Relaxed structures from a DFT study of interstitial H near the interface of SiO2 on 4H-SiC(11-20)

They can include metastable forms and reference structures, such as a clean host or a free molecule. Learned potentials proposed many of the starting structures, and made any amorphous part.

A periodic cell (C80H5O57Si106, charge -1), relaxed in r2SCAN:
248
Lattice="10.6618 0 0 0 10.0772 0 0.455 0.5969 26.1351" pbc="T T T"
C 8.105 2.137 0.522
Si 2.804 0.178 0.607
C 2.831 2.101 0.57
Si 6.34 7.649 0.648
C 6.415 9.545 0.602
Si 8.117 0.236 0.704
Si 4.571 5.212 0.712
C 4.55 7.1 0.656
C 10.049 7.243 0.737
C 1.085 9.534 0.749
Si 1.025 2.654 0.753
Si 6.332 2.747 0.755
C 0.932 4.552 0.775
C 6.336 4.619 0.808
Si 9.921 5.375 0.777
Si 1.171 7.691 0.882
Si 9.021 2.749 2.126
Si 0.123 0.193 2.213
Si 5.449 0.171 2.151
Si 3.698 2.688 2.17
C 3.685 4.573 2.236
C 7.268 7.131 2.214
Si 3.718 7.734 2.241
Si 9.045 7.793 2.224
C 3.674 9.638 2.189
C 9.011 9.68 2.226
C 0.122 2.077 2.254
C 5.463 2.06 2.25
C 9.026 4.641 2.263
Si 1.911 5.183 2.28
Si 7.248 5.245 2.296
C 1.982 7.054 2.369
Si 2.801 0.187 3.739
C 2.795 2.079 3.733
C 8.134 2.108 3.716
C 6.356 9.636 3.72
Si 8.128 0.215 3.752
Si 1.012 2.699 3.785
Si 6.351 2.701 3.773
C 1.017 4.581 3.813
C 6.349 4.592 3.807
Si 4.577 5.218 3.775
Si 9.909 5.232 3.798
C 4.611 7.119 3.771
C 9.914 7.135 3.779
Si 1.035 7.739 3.817
Si 6.379 7.752 3.756
C 1.027 9.629 3.758
Si 0.134 0.186 5.303
Si 5.464 0.184 5.279
C 0.129 2.077 5.321
C 5.464 2.078 5.31
Si 3.684 2.7 5.285
Si 9.017 2.711 5.286
C 3.688 4.591 5.314
C 9.019 4.598 5.326
Si 1.913 5.22 5.333
Si 7.242 5.226 5.329
C 1.921 7.117 5.345
C 7.253 7.123 5.305
Si 3.7 7.742 5.304
Si 9.024 7.752 5.311
C 3.688 9.631 5.288
C 9.013 9.643 5.297
Si 2.799 0.183 6.834
Si 8.128 0.189 6.838
C 2.796 2.078 6.831
C 8.127 2.083 6.833
C 4.585 7.117 6.84
Si 6.36 7.744 6.84
C 1.02 9.632 6.848
C 6.351 9.632 6.829
Si 1.018 2.702 6.86
Si 6.349 2.702 6.851
C 1.023 4.591 6.869
C 6.354 4.592 6.862
Si 4.579 5.221 6.851
Si 9.91 5.226 6.857
C 9.914 7.123 6.85
Si 1.029 7.743 6.867
C 5.459 2.078 8.391
C 10.789 2.08 8.405
Si 3.681 2.699 8.375
Si 9.013 2.704 8.382
C 3.69 4.588 8.39
C 9.022 4.593 8.389
Si 1.915 5.221 8.404
Si 7.245 5.223 8.394
C 1.919 7.118 8.399
C 7.25 7.118 8.378
Si 3.696 7.739 8.377
Si 9.025 7.744 8.386
C 3.684 9.627 8.376
C 9.014 9.633 8.379
Si 5.461 10.26 8.377
Si 10.791 10.263 8.391
C 2.788 2.071 9.905
C 8.12 2.078 9.92
Si 6.343 2.699 9.94
C 1.03 4.59 9.943
C 6.36 4.589 9.932
Si 4.584 5.216 9.93
Si 9.916 5.222 9.923
C 4.591 7.111 9.902
C 9.922 7.117 9.92
Si 1.032 7.742 9.936
Si 6.366 7.74 9.917
C 1.013 9.635 9.933
C 6.345 9.63 9.919
Si 2.792 10.255 9.921
Si 8.124 10.26 9.92
Si 1.013 2.702 9.955
Si 3.666 2.691 11.443
C 7.279 7.116 11.443
Si 3.704 7.724 11.437
C 5.443 2.078 11.483
C 10.774 2.092 11.517
Si 9.002 2.702 11.462
C 3.696 4.574 11.465
C 9.035 4.591 11.452
Si 1.93 5.22 11.484
Si 7.257 5.218 11.466
C 1.929 7.116 11.464
Si 9.051 7.747 11.463
C 3.677 9.615 11.46
C 9.006 9.633 11.456
Si 5.442 10.262 11.462
Si 10.783 10.269 11.482
C 2.735 2.046 12.923
C 4.648 7.046 12.906
C 8.082 2.057 12.984
Si 6.33 2.697 13.045
C 6.378 4.58 13.017
Si 4.597 5.168 13.016
Si 9.951 5.243 12.972
C 9.954 7.125 13.003
Si 6.384 7.747 12.962
Si 1.074 7.753 13.022
C 0.997 9.63 13.017
C 6.304 9.639 12.993
Si 2.764 10.243 13.002
Si 8.084 10.237 12.994
Si 1.015 2.735 13.081
C 1.082 4.632 13.052
Si 8.967 2.743 14.436
Si 3.858 7.686 14.412
Si 3.568 2.605 14.453
C 9.037 4.62 14.467
Si 7.288 5.306 14.498
C 2.075 7.212 14.541
C 7.262 7.166 14.503
Si 9.022 7.705 14.537
C 3.718 9.528 14.492
C 8.986 9.563 14.474
Si 10.695 10.225 14.528
C 5.355 2.046 14.574
C 10.706 2.042 14.606
C 3.727 4.507 14.602
Si 1.992 5.332 14.612
Si 5.449 10.226 14.594
H 8.495 9.94 15.379
H 2.855 2.088 15.636
O 4.764 7.265 15.74
O 0.957 5.043 15.829
O 9.709 6.918 15.848
O 3.06 9.478 15.819
O 6.201 9.465 15.842
O 8.389 2.356 15.925
O 5.451 2.691 15.892
O 6.439 4.999 15.853
Si 10.01 5.301 15.923
O 0.561 9.462 15.87
O 10.936 2.424 16.023
Si 4.989 4.29 16.02
Si 6.303 7.817 15.992
Si 1.783 8.402 15.986
Si 9.591 2.786 16.972
O 9.566 4.419 17.207
O 6.966 7.465 17.425
O 1.659 7.586 17.357
O 4.374 4.632 17.45
O 9.495 2.005 18.329
Si 7.195 8.069 18.941
Si 4.593 4.239 19.014
Si 1.728 7.769 18.971
O 8.612 8.85 18.983
O 3.296 8.075 19.211
O 5.872 8.976 19.16
O 3.834 2.857 19.253
O 6.164 4.109 19.286
O 0.62 8.873 19.364
H 8.393 3.672 19.505
O 3.836 10.467 19.614
O 1.462 6.416 19.828
Si 9.108 2.235 19.943
O 3.869 5.352 19.923
Si 4.425 9.016 19.865
Si 9.834 9.292 19.995
O 7.22 6.99 20.137
Si 3.29 1.733 20.248
O 1.687 1.846 20.278
O 9.746 0.743 20.374
Si 7.034 3.552 20.58
O 7.622 2.01 20.654
O 10.167 3.177 20.793
Si 2.528 5.634 20.785
Si 0.983 2.891 21.291
O 1.831 4.289 21.327
O 7.722 4.791 21.415
O 9.709 8.483 21.393
O 4.567 8.629 21.426
Si 7.191 6.276 21.6
O 5.754 3.34 21.66
O 3.712 1.805 21.802
O 3.03 6.549 22.042
O 5.681 6.366 22.198
Si 4.411 7.338 22.385
Si 5.021 2.298 22.599
O 8.136 6.986 22.721
O 1.035 2.276 22.812
Si 8.967 8.366 22.804
O 5.884 0.994 22.985
O 7.944 9.559 23.17
Si 7.167 0.692 23.895
O 8.098 2.025 23.945
O 4.397 7.883 23.911
O 4.549 2.965 24.004
O 10.117 8.291 23.964
O 10.052 3.794 24.056
Si 0.864 3.136 24.152
O 2.214 4.048 24.349
O 7.593 4.569 24.44
Si 8.651 3.315 24.728
Si 3.646 3.694 25.091
Si 3.959 8.36 25.369
Si 10.304 8.993 25.391
O 6.467 10.505 25.378
O 4.308 5.124 25.535
Si 7.768 5.813 25.491
O 7.445 7.435 25.461
O 0.979 9.96 25.52
O 3.869 9.998 25.479
O 9.165 10.133 25.537
O 0.763 2.462 25.635
H 6.012 2.902 25.732
O 9.377 5.677 25.678
O 2.473 7.751 25.71
H 1.913 5.546 26.039

A periodic cell (C80H5O57Si106, charge +1), relaxed in r2SCAN:
248
Lattice="10.6618 0 0 0 10.0772 0 0.455 0.5969 26.1351" pbc="T T T"
C 8.097 2.116 0.522
Si 2.796 0.159 0.621
C 2.818 2.082 0.587
C 6.411 9.521 0.616
Si 8.113 0.213 0.711
Si 4.564 5.192 0.72
C 4.545 7.081 0.66
C 10.041 7.223 0.739
Si 6.337 7.626 0.662
Si 1.014 2.638 0.774
Si 6.323 2.726 0.77
C 0.927 4.534 0.781
C 6.33 4.598 0.817
Si 9.914 5.354 0.784
C 1.078 9.516 0.755
Si 1.166 7.672 0.887
Si 9.015 2.732 2.137
Si 0.119 0.175 2.224
Si 5.441 0.153 2.163
Si 3.692 2.672 2.187
C 3.678 4.556 2.243
C 7.262 7.111 2.224
Si 9.039 7.774 2.233
C 3.667 9.62 2.197
C 9.007 9.661 2.229
C 5.456 2.041 2.261
C 0.114 2.059 2.267
C 9.02 4.623 2.27
Si 1.905 5.166 2.29
Si 7.242 5.226 2.309
Si 3.711 7.716 2.251
C 1.975 7.037 2.373
Si 2.794 0.171 3.749
C 2.789 2.063 3.745
C 8.128 2.091 3.724
C 6.35 9.619 3.729
Si 8.121 0.198 3.758
Si 1.007 2.684 3.797
Si 6.346 2.685 3.784
C 1.011 4.565 3.823
C 6.343 4.575 3.819
Si 4.572 5.203 3.784
Si 9.904 5.216 3.807
C 4.604 7.103 3.779
C 9.908 7.118 3.787
Si 1.029 7.723 3.824
Si 6.372 7.735 3.766
C 1.021 9.613 3.767
Si 0.128 0.171 5.31
Si 5.459 0.17 5.287
C 0.123 2.062 5.332
C 5.459 2.063 5.322
Si 3.68 2.687 5.295
Si 9.012 2.697 5.293
C 3.682 4.577 5.325
C 9.013 4.584 5.337
Si 1.907 5.207 5.341
Si 7.237 5.212 5.339
C 7.246 7.108 5.317
Si 3.693 7.727 5.31
Si 9.017 7.738 5.318
C 3.683 9.616 5.298
C 9.008 9.628 5.305
C 1.915 7.102 5.353
Si 2.793 0.171 6.839
Si 8.123 0.176 6.842
C 2.791 2.066 6.842
C 8.122 2.07 6.845
Si 6.353 7.731 6.847
C 6.346 9.619 6.84
Si 1.013 2.69 6.866
Si 6.345 2.69 6.858
C 1.018 4.578 6.88
C 6.348 4.579 6.879
Si 4.574 5.209 6.858
Si 9.905 5.213 6.865
C 4.579 7.104 6.85
C 9.908 7.11 6.861
Si 1.023 7.731 6.871
C 1.015 9.619 6.858
C 5.455 2.067 8.403
C 10.784 2.069 8.415
Si 3.677 2.688 8.38
Si 9.009 2.693 8.388
C 3.686 4.577 8.404
C 9.016 4.582 8.404
Si 1.91 5.211 8.409
Si 7.242 5.212 8.405
C 1.913 7.107 8.409
C 7.244 7.107 8.393
Si 3.689 7.728 8.379
Si 9.019 7.734 8.392
C 3.68 9.617 8.387
C 9.009 9.622 8.39
Si 5.456 10.249 8.381
Si 10.786 10.252 8.394
C 2.783 2.062 9.917
C 8.116 2.069 9.936
Si 6.341 2.689 9.941
Si 4.579 5.208 9.934
Si 9.912 5.213 9.929
C 4.585 7.101 9.913
C 9.915 7.108 9.934
Si 1.026 7.734 9.937
Si 6.359 7.731 9.92
C 1.008 9.625 9.944
C 6.341 9.62 9.932
Si 2.786 10.246 9.922
Si 8.119 10.25 9.923
Si 1.008 2.693 9.955
C 1.025 4.58 9.958
C 6.355 4.579 9.959
Si 3.663 2.682 11.441
Si 3.696 7.718 11.434
C 5.44 2.071 11.491
C 10.768 2.084 11.525
Si 8.999 2.693 11.468
C 3.694 4.564 11.482
C 9.03 4.583 11.475
Si 1.925 5.215 11.486
Si 7.257 5.214 11.479
C 1.923 7.108 11.474
C 7.273 7.108 11.463
Si 9.046 7.741 11.467
C 3.673 9.607 11.471
C 9.001 9.626 11.469
Si 5.438 10.253 11.464
Si 10.778 10.262 11.482
C 2.728 2.037 12.929
C 4.642 7.041 12.916
C 8.078 2.051 13.01
Si 6.325 2.678 13.039
Si 4.588 5.169 13.016
Si 9.954 5.239 12.976
C 9.947 7.119 13.023
Si 6.373 7.747 12.961
Si 1.068 7.751 13.02
C 0.993 9.625 13.026
C 6.3 9.635 13.012
Si 2.759 10.232 13.002
Si 8.082 10.23 12.998
Si 1.008 2.727 13.071
C 1.079 4.625 13.069
C 6.367 4.569 13.078
Si 3.553 2.587 14.443
Si 3.844 7.687 14.407
Si 8.97 2.726 14.456
C 9.043 4.615 14.498
Si 7.335 5.324 14.469
C 2.067 7.213 14.547
C 7.252 7.166 14.531
Si 9.026 7.715 14.546
C 3.717 9.527 14.505
C 8.982 9.565 14.488
Si 10.697 10.222 14.529
C 5.347 2.049 14.566
C 10.715 2.042 14.602
C 3.713 4.506 14.61
Si 1.974 5.34 14.613
Si 5.441 10.232 14.596
H 8.496 9.947 15.393
H 2.891 2.098 15.671
O 4.761 7.257 15.743
O 5.548 2.759 15.841
O 3.061 9.473 15.834
O 0.963 5.061 15.856
Si 10.023 5.321 15.939
O 9.685 6.926 15.879
O 0.558 9.471 15.884
O 6.196 9.495 15.875
O 8.441 2.349 15.98
O 0.332 2.447 16.008
Si 4.897 4.261 16.02
O 6.477 5.008 15.995
Si 6.275 7.864 15.976
Si 1.776 8.407 15.985
H 6.727 5.569 16.769
Si 9.677 2.806 16.962
O 9.57 4.434 17.232
O 6.901 7.368 17.419
O 1.642 7.582 17.354
O 4.358 4.637 17.464
O 9.679 2.064 18.356
Si 7.141 8.052 18.928
O 8.581 8.799 18.948
Si 4.531 4.274 19.04
Si 1.701 7.77 18.959
O 5.831 8.984 19.093
O 3.271 8.043 19.221
O 3.936 2.823 19.297
O 6.112 4.298 19.348
O 0.591 8.887 19.343
O 3.766 10.438 19.615
O 1.383 6.445 19.843
Si 9.299 2.085 19.927
O 3.753 5.346 19.924
Si 4.399 9 19.852
Si 9.796 9.162 19.997
O 7.747 2.433 20.143
O 7.162 7.019 20.152
Si 3.284 1.719 20.262
O 1.687 1.93 20.266
O 9.631 0.614 20.447
Si 6.862 3.67 20.656
O 10.156 3.163 20.759
Si 2.447 5.69 20.819
Si 0.985 2.937 21.326
O 7.725 4.832 21.347
O 1.754 4.357 21.386
O 9.686 8.357 21.38
O 4.609 8.611 21.401
Si 7.152 6.313 21.62
O 5.764 3.225 21.724
O 3.696 1.761 21.817
O 2.991 6.608 22.04
O 5.631 6.318 22.18
Si 4.396 7.349 22.398
Si 4.983 2.193 22.678
O 1.011 2.274 22.808
O 8.084 6.984 22.75
Si 8.969 8.336 22.827
O 5.896 0.917 22.983
O 7.98 9.57 23.125
Si 7.187 0.657 23.925
O 8.069 2.024 23.924
O 4.406 7.895 23.91
O 4.532 2.904 24.04
O 10.036 3.765 24.045
O 10.123 8.273 23.964
Si 0.851 3.123 24.176
O 2.218 4.014 24.341
O 7.585 4.56 24.435
Si 8.637 3.3 24.747
Si 3.632 3.667 25.128
Si 3.957 8.352 25.384
Si 10.296 8.977 25.405
O 6.468 10.467 25.381
O 4.311 5.097 25.533
Si 7.762 5.792 25.508
O 7.445 7.417 25.468
O 0.961 9.954 25.527
O 3.867 9.991 25.482
O 9.14 10.112 25.522
O 0.75 2.45 25.648
H 6.006 2.88 25.744
O 9.373 5.645 25.682
O 2.469 7.742 25.705
H 1.91 5.528 26.046

A periodic cell (C80H5O57Si106, net moment 1 μB), relaxed in r2SCAN:
248
Lattice="10.6618 0 0 0 10.0772 0 0.455 0.5969 26.1351" pbc="T T T"
C 8.106 2.112 0.517
Si 2.807 0.149 0.612
C 2.831 2.072 0.578
C 6.42 9.519 0.608
Si 8.122 0.209 0.706
Si 4.572 5.187 0.716
C 4.553 7.075 0.657
C 10.05 7.218 0.735
Si 6.344 7.623 0.653
C 1.086 9.51 0.746
Si 1.026 2.631 0.766
Si 6.333 2.723 0.764
C 0.936 4.527 0.768
C 6.338 4.595 0.806
Si 9.922 5.349 0.776
Si 1.173 7.667 0.885
Si 9.026 2.728 2.131
Si 5.451 0.149 2.156
Si 0.13 0.17 2.217
Si 3.702 2.666 2.18
C 3.688 4.55 2.234
C 7.272 7.108 2.211
Si 3.722 7.711 2.247
Si 9.049 7.77 2.227
C 3.677 9.615 2.188
C 9.018 9.658 2.221
C 5.466 2.037 2.252
C 0.125 2.054 2.258
C 9.031 4.619 2.26
Si 1.915 5.161 2.28
Si 7.253 5.223 2.297
C 1.985 7.032 2.366
Si 2.805 0.167 3.743
C 2.799 2.059 3.735
C 8.139 2.088 3.714
C 6.362 9.616 3.717
Si 8.133 0.195 3.752
Si 1.018 2.68 3.79
Si 6.357 2.682 3.775
C 1.022 4.561 3.811
C 6.355 4.572 3.801
Si 4.583 5.199 3.776
Si 9.915 5.213 3.798
C 4.616 7.099 3.77
C 9.919 7.115 3.776
Si 1.04 7.719 3.819
Si 6.384 7.732 3.758
C 1.032 9.609 3.757
Si 0.14 0.169 5.304
Si 5.471 0.168 5.279
C 0.136 2.06 5.321
C 5.471 2.06 5.307
Si 3.692 2.684 5.288
Si 9.024 2.694 5.286
C 3.694 4.574 5.311
C 9.026 4.581 5.322
Si 1.92 5.204 5.332
Si 7.249 5.209 5.324
C 1.928 7.1 5.343
C 7.259 7.106 5.302
Si 3.706 7.724 5.305
Si 9.03 7.735 5.311
C 3.695 9.614 5.287
C 9.02 9.626 5.293
Si 2.806 0.169 6.834
Si 8.136 0.175 6.836
C 2.804 2.064 6.83
C 8.135 2.069 6.831
Si 6.357 2.689 6.846
Si 4.588 5.207 6.848
C 4.592 7.102 6.839
C 9.921 7.108 6.848
Si 6.367 7.73 6.839
C 1.028 9.618 6.846
C 6.359 9.617 6.826
Si 1.026 2.688 6.859
C 1.032 4.577 6.866
C 6.362 4.578 6.85
Si 9.919 5.212 6.854
Si 1.036 7.729 6.866
C 5.469 2.065 8.383
C 10.799 2.069 8.402
Si 3.691 2.688 8.373
Si 9.024 2.693 8.38
C 3.7 4.577 8.386
C 9.033 4.581 8.383
Si 1.926 5.21 8.4
Si 7.256 5.211 8.379
C 1.927 7.106 8.398
C 7.258 7.107 8.376
Si 3.703 7.727 8.375
Si 9.033 7.732 8.385
C 3.693 9.616 8.374
C 9.023 9.621 8.376
Si 5.469 10.248 8.373
Si 10.8 10.252 8.388
C 2.799 2.063 9.906
C 8.133 2.068 9.92
Si 1.025 2.695 9.949
Si 6.357 2.692 9.925
C 1.042 4.582 9.94
C 6.374 4.58 9.906
Si 4.599 5.207 9.922
Si 9.928 5.212 9.917
C 4.599 7.103 9.902
C 9.929 7.108 9.92
Si 1.039 7.734 9.933
Si 6.374 7.732 9.915
C 1.022 9.626 9.931
C 6.355 9.62 9.915
Si 2.8 10.247 9.917
Si 8.133 10.251 9.916
Si 3.684 2.688 11.437
C 9.049 4.582 11.448
Si 7.271 5.214 11.438
C 7.285 7.111 11.448
Si 3.711 7.72 11.432
C 5.456 2.065 11.463
C 10.791 2.087 11.514
Si 9.018 2.696 11.461
C 3.71 4.57 11.462
Si 1.945 5.215 11.477
C 1.935 7.11 11.464
Si 9.056 7.739 11.463
C 3.684 9.611 11.459
C 9.016 9.626 11.454
Si 5.452 10.252 11.454
Si 10.792 10.264 11.476
C 2.763 2.054 12.936
C 6.382 4.565 12.945
C 4.652 7.047 12.909
C 8.096 2.05 12.993
Si 6.341 2.693 13.009
Si 4.617 5.169 13.007
Si 9.968 5.234 12.964
C 9.953 7.116 13.011
Si 6.389 7.735 12.971
Si 1.075 7.752 13.017
C 1.008 9.628 13.013
C 6.311 9.635 12.996
Si 2.776 10.248 12.997
Si 8.09 10.228 12.988
Si 1.037 2.733 13.069
C 1.107 4.631 13.052
Si 8.989 2.725 14.444
Si 7.304 5.24 14.439
Si 3.858 7.705 14.401
Si 3.601 2.632 14.459
C 9.079 4.596 14.466
C 7.24 7.123 14.542
C 2.077 7.228 14.54
Si 9.008 7.686 14.54
C 8.986 9.547 14.472
C 3.73 9.551 14.489
Si 10.698 10.214 14.515
C 10.736 2.032 14.586
C 5.394 2.091 14.566
C 3.759 4.541 14.621
Si 2.008 5.347 14.609
Si 5.464 10.252 14.591
H 8.495 9.932 15.373
H 2.929 2.123 15.671
O 5.663 2.845 15.797
O 0.975 5.065 15.835
O 4.732 7.297 15.755
O 3.054 9.51 15.811
O 6.207 9.477 15.836
Si 10.027 5.306 15.913
O 9.698 6.914 15.865
O 0.554 9.473 15.877
O 8.478 2.324 15.97
O 0.363 2.429 15.993
Si 6.276 7.827 16
Si 1.787 8.427 15.969
Si 4.95 4.325 16.106
O 6.238 5.219 16.643
Si 9.71 2.796 16.942
O 9.608 4.417 17.22
O 1.66 7.629 17.361
O 4.022 4.314 17.452
O 6.904 7.599 17.486
H 6.406 5.189 17.601
O 9.714 2.06 18.349
Si 4.37 4.092 19.005
Si 1.705 7.782 18.964
Si 7.09 8.242 18.964
O 8.551 8.952 19.022
O 3.311 7.91 19.247
O 5.764 9.17 19.186
O 5.954 4.353 19.307
O 4.131 2.553 19.361
O 0.605 8.924 19.357
O 3.397 10.281 19.783
Si 9.261 2.122 19.895
O 1.321 6.476 19.852
Si 4.321 8.986 19.904
O 7.696 2.488 20.019
O 3.504 5.037 19.955
Si 9.815 9.235 20.021
O 7.096 7.169 20.169
Si 3.223 1.675 20.339
O 1.694 2.167 20.266
O 9.657 0.689 20.493
Si 6.79 3.705 20.563
O 10.06 3.213 20.768
Si 2.326 5.674 20.848
O 7.672 4.884 21.207
Si 0.88 3.03 21.363
O 9.716 8.405 21.394
O 4.596 8.604 21.446
O 1.498 4.504 21.572
Si 7.127 6.356 21.568
O 5.77 3.222 21.696
O 3.671 1.743 21.884
O 2.99 6.591 22.01
O 5.621 6.299 22.173
Si 4.385 7.321 22.401
Si 4.997 2.203 22.669
O 8.09 6.976 22.71
O 0.958 2.265 22.799
Si 8.971 8.329 22.819
O 5.916 0.929 22.974
O 7.978 9.556 23.135
Si 7.199 0.658 23.92
O 8.094 2.017 23.921
O 4.399 7.846 23.922
O 4.58 2.926 24.038
O 10.116 8.251 23.969
O 10.048 3.78 24.065
Si 0.855 3.112 24.174
O 2.237 3.979 24.331
O 7.595 4.555 24.424
Si 8.648 3.298 24.746
Si 3.651 3.657 25.123
Si 3.96 8.335 25.384
Si 10.301 8.967 25.401
O 6.476 10.475 25.376
O 4.311 5.095 25.532
Si 7.766 5.79 25.496
O 7.444 7.414 25.452
O 0.97 9.943 25.517
O 3.874 9.976 25.473
O 9.151 10.106 25.519
O 0.758 2.437 25.645
H 6.021 2.879 25.736
O 9.375 5.653 25.676
O 2.471 7.731 25.705
H 1.919 5.52 26.033

A periodic cell (C80H5O57Si106, charge -1), relaxed in r2SCAN:
248
Lattice="10.6618 0 0 0 10.0772 0 0.455 0.5969 26.1351" pbc="T T T"
C 8.102 2.107 0.513
Si 2.804 0.146 0.605
C 2.83 2.07 0.562
C 6.416 9.513 0.612
Si 8.117 0.205 0.706
Si 1.021 2.626 0.746
Si 4.568 5.183 0.713
C 4.549 7.072 0.655
C 10.047 7.215 0.734
Si 6.34 7.617 0.658
C 1.083 9.507 0.742
Si 6.329 2.718 0.761
C 0.931 4.523 0.762
C 6.334 4.59 0.805
Si 9.918 5.346 0.775
Si 1.171 7.663 0.879
Si 9.02 2.725 2.127
Si 5.445 0.145 2.156
Si 0.124 0.167 2.213
C 5.46 2.034 2.249
C 0.121 2.052 2.244
Si 3.695 2.663 2.173
C 3.682 4.547 2.231
C 7.267 7.103 2.214
Si 3.716 7.708 2.244
Si 9.044 7.766 2.227
C 3.671 9.612 2.183
C 9.012 9.654 2.22
C 9.025 4.616 2.259
Si 1.908 5.157 2.278
Si 7.246 5.219 2.3
C 1.979 7.028 2.362
Si 2.798 0.164 3.74
C 2.791 2.057 3.727
C 8.132 2.086 3.71
C 6.354 9.613 3.716
Si 8.125 0.193 3.752
Si 1.009 2.677 3.784
Si 6.348 2.68 3.777
C 1.013 4.559 3.808
C 6.346 4.57 3.805
Si 4.573 5.196 3.778
Si 9.906 5.21 3.801
C 4.607 7.096 3.768
C 9.911 7.112 3.774
Si 1.032 7.716 3.817
Si 6.376 7.729 3.76
C 1.024 9.606 3.752
Si 0.13 0.167 5.301
Si 5.461 0.166 5.281
C 0.125 2.058 5.313
C 5.461 2.06 5.307
Si 3.681 2.682 5.287
Si 9.013 2.693 5.289
C 3.683 4.572 5.311
C 9.015 4.58 5.325
Si 1.908 5.201 5.336
Si 7.238 5.207 5.335
C 1.918 7.098 5.339
C 7.249 7.104 5.303
Si 3.696 7.723 5.306
Si 9.02 7.733 5.311
C 3.685 9.612 5.282
C 9.009 9.625 5.289
Si 2.795 0.168 6.833
Si 8.124 0.175 6.836
C 2.792 2.063 6.825
C 8.122 2.069 6.83
C 4.58 7.102 6.836
C 9.909 7.107 6.842
Si 6.355 7.728 6.843
C 1.016 9.616 6.838
C 6.347 9.617 6.824
Si 1.013 2.687 6.859
Si 6.345 2.688 6.855
C 1.018 4.576 6.867
C 6.349 4.578 6.863
Si 4.573 5.206 6.857
Si 9.904 5.211 6.866
Si 1.024 7.727 6.866
C 5.455 2.067 8.389
C 10.784 2.069 8.395
Si 3.676 2.688 8.377
Si 9.008 2.694 8.389
C 3.683 4.577 8.39
C 9.015 4.582 8.396
Si 1.907 5.209 8.412
Si 7.239 5.212 8.405
C 1.914 7.105 8.392
C 7.244 7.107 8.376
Si 3.69 7.727 8.378
Si 9.02 7.732 8.381
C 3.68 9.616 8.369
C 9.008 9.623 8.369
Si 5.456 10.249 8.377
Si 10.786 10.252 8.386
C 2.784 2.063 9.9
C 8.115 2.074 9.924
Si 6.34 2.694 9.944
C 1.02 4.582 9.948
C 6.351 4.583 9.94
Si 4.574 5.208 9.939
Si 9.905 5.214 9.945
C 4.585 7.102 9.898
C 9.915 7.11 9.901
Si 1.027 7.731 9.932
Si 6.358 7.732 9.92
C 1.009 9.624 9.918
C 6.34 9.623 9.911
Si 2.786 10.246 9.918
Si 8.117 10.256 9.915
Si 1.006 2.695 9.951
Si 3.667 2.688 11.44
C 7.269 7.113 11.441
Si 3.702 7.717 11.437
Si 9.042 7.74 11.442
C 3.675 9.609 11.45
C 8.997 9.633 11.439
C 5.445 2.076 11.483
C 10.767 2.086 11.498
Si 8.996 2.705 11.48
C 3.683 4.57 11.471
C 9.021 4.588 11.481
Si 1.912 5.216 11.503
Si 7.244 5.215 11.489
C 1.928 7.107 11.453
Si 5.438 10.259 11.459
Si 10.774 10.263 11.466
C 2.732 2.041 12.906
C 4.647 7.046 12.908
C 9.94 7.12 12.946
C 8.088 2.073 13.016
C 6.36 4.591 13.044
Si 4.573 5.169 13.033
Si 9.921 5.238 13.041
Si 1.058 7.737 13.007
Si 6.391 7.745 12.974
C 0.995 9.614 12.983
C 6.299 9.641 12.986
Si 2.755 10.238 12.989
Si 8.076 10.255 12.981
Si 1.015 2.739 13.05
Si 6.333 2.71 13.052
C 1.055 4.631 13.069
Si 3.551 2.603 14.441
Si 3.84 7.689 14.406
C 8.986 9.582 14.427
C 10.742 2.032 14.538
Si 8.996 2.763 14.488
Si 7.287 5.314 14.548
C 2.063 7.216 14.529
C 7.288 7.18 14.524
Si 9.07 7.734 14.494
C 3.706 9.531 14.482
Si 10.689 10.233 14.471
C 5.345 2.055 14.563
C 3.674 4.507 14.61
C 9.014 4.631 14.568
Si 5.434 10.237 14.579
Si 1.897 5.339 14.676
H 8.509 9.942 15.345
H 2.879 2.053 15.629
O 9.995 7.093 15.658
O 4.756 7.281 15.731
O 0.574 9.549 15.844
O 3.051 9.461 15.809
O 6.19 9.489 15.834
O 0.47 2.302 15.936
O 5.467 2.71 15.877
O 6.369 5.046 15.876
O 0.866 5.109 15.885
Si 1.729 8.418 15.94
O 8.563 2.264 16.004
Si 4.944 4.295 15.992
Si 6.292 7.84 15.972
Si 9.847 5.409 16.192
Si 9.865 2.63 16.958
H 8.679 5.905 16.979
O 9.908 4.156 17.382
O 4.305 4.6 17.437
O 1.641 7.665 17.361
O 6.871 7.534 17.459
O 9.796 1.761 18.314
Si 7.147 8.143 18.935
Si 4.537 4.247 18.982
Si 1.73 7.81 18.954
O 8.608 8.858 18.995
O 3.325 7.993 19.235
O 5.859 9.107 19.199
O 4.101 2.732 19.263
O 6.098 4.374 19.358
O 0.642 8.938 19.404
O 3.635 10.382 19.694
Si 9.336 2.034 19.835
O 1.381 6.487 19.836
O 3.673 5.21 19.926
Si 4.401 9.003 19.882
O 7.791 2.472 19.977
Si 9.828 9.194 20.029
Si 3.318 1.747 20.245
O 1.743 2.063 20.22
O 7.159 7.099 20.168
O 9.628 0.626 20.558
Si 6.919 3.686 20.57
O 10.15 3.16 20.663
Si 2.414 5.693 20.802
Si 0.957 2.99 21.282
O 7.768 4.852 21.29
O 9.717 8.343 21.396
O 4.609 8.608 21.437
O 1.637 4.442 21.451
Si 7.166 6.318 21.58
O 5.905 3.175 21.706
O 3.728 1.833 21.806
O 3.008 6.589 22.025
O 5.647 6.291 22.167
Si 4.411 7.319 22.387
Si 5.039 2.216 22.645
O 0.987 2.284 22.758
O 8.084 6.967 22.75
Si 8.972 8.314 22.819
O 5.888 0.901 22.995
O 7.982 9.548 23.137
Si 7.188 0.64 23.917
O 8.075 2.005 23.924
O 4.419 7.845 23.916
O 4.589 2.945 24.009
O 10.041 3.761 24.043
O 10.118 8.249 23.971
Si 0.859 3.113 24.137
O 2.235 3.99 24.316
O 7.591 4.546 24.429
Si 8.643 3.287 24.736
Si 3.654 3.659 25.099
Si 3.964 8.331 25.373
Si 10.297 8.964 25.4
O 6.472 10.46 25.38
O 4.309 5.094 25.528
Si 7.765 5.784 25.494
O 7.446 7.409 25.462
O 0.966 9.938 25.514
O 3.87 9.971 25.467
O 9.148 10.103 25.521
O 0.764 2.437 25.615
H 6.014 2.873 25.734
O 9.375 5.644 25.672
O 2.472 7.729 25.698
H 1.913 5.52 26.029
